Computed values

| Compound | Case | Method | Remark | Result |
|---|---|---|---|---|
| alpha-Al2O3 | point defect Sb_{Al}, q = +2 | r²SCAN | - | distance of the antimony atom from its nominal lattice position 0.00 Å |
| (111) SrF2 | reaction Sr(acac)* + F* + Sn(acac)2(g) → Sr(acac)2* + SnF(acac)(g) at a top Sr atom (originally bonded to 7 F), in-plane supercell area: 1.29 nm2 | ωB97M-V//r²SCAN+rVV10 | not checked against measurements; crowded by its periodic images | ΔE_uptake of the ligand -0.02 eV |
| AlAs | point defect Sb_{Al}, neutral point defects, number density 1·10²⁰ cm⁻³ | r²SCAN + T-matrix and Boltzmann transport | this method missed its lab check | mean phonon-defect scattering rate at 0.5 THz (force-constant perturbation only) 0.27 ns⁻¹; mean phonon-defect scattering rate at 1 THz (force-constant perturbation only) 7.6 ns⁻¹; mean phonon-defect scattering rate at 1.5 THz (force-constant perturbation only) 240 ns⁻¹; mean phonon-defect scattering rate at 2 THz (force-constant perturbation only) 130 ns⁻¹; mean phonon-defect scattering rate at 3 THz (force-constant perturbation only) 72 ns⁻¹; mean phonon-defect scattering rate at 4 THz (force-constant perturbation only) 56 ns⁻¹ |
| cation-codoped polar orthorhombic ZrO2 containing Y (6.25% of cation sites) and Ta (6.25% of cation sites) | (001) epitaxial film, biaxial strain of -2%, alloy modelled by one Zr28Y2Ta2O64 SQS, spatially uniform switching where the spacer layers turn polar and the polar layers turn into spacers | r²SCAN | the same calculation in r2SCAN+rVV10 missed its lab check; real films switch at far lower fields | E_c,int from the path's maximum slope, forward direction 9.7 MV/cm; intrinsic coercive field from the maximum slope of the switching path, backward 10.3 MV/cm |
| AlH(N(CH3)2)2 adsorbed at the CoAl(110) facet with mixed aluminum and cobalt termination | - | RPBE//rev-vdW-DF2 | the same calculation in rev-vdW-DF2 missed its lab check on binding energies; some starts fell apart, so it may be short-lived | ΔG_ads (harmonic approximation, 200 °C, 10 Pa) -0.30 eV; ΔG_ads (harmonic approximation, 300 °C, 10 Pa) 0.01 eV; ΔG_ads (harmonic approximation, 400 °C, 10 Pa) 0.31 eV |
| single Cu self-adatom on Cu(111) under 1.5% biaxial tension | - | RPBE | the same calculation in r2SCAN+rVV10 missed its lab check on metal adatoms | adsorption energy relative to the free atom (negative = bound) -2.317 eV |
| polar orthorhombic (Pca21) HfO2 with Te on 6.25% of the cation sites | stress-free, Hf30Te2O64 SQS supercell, one configuration | r²SCAN+rVV10 | not checked against measurements | Hill average of the bulk modulus, K_H 219 GPa; G_H 115 GPa |
| amorphous InGaZnO4 (cooled at 3 K/ps) | O atom (bonded to 1 Ga and 2 Zn; 2.81 Å from the defect) at an O vacancy holding two H (charge +2; as one H on metal and a hydroxyl; the missing O was bonded to 3 Ga; nearest metals Ga at 1.6 Å, Ga at 2.1 Å, Ga at 2.7 Å, Ga at 2.9 Å and In at 3.4 Å) | r²SCAN | not checked against measurements; a learned potential made the glass; includes a lasting rearrangement of the glass; without the cell's charged background, about 0.2 eV higher per unit of positive charge; with the core hole its sign may differ | initial-state contribution to the O 1s binding energy shift from the average over O atoms in the defect-free film -0.10 eV; O 1s binding energy shift in the initial-state approximation, relative to the same atom without the defect 0.17 eV |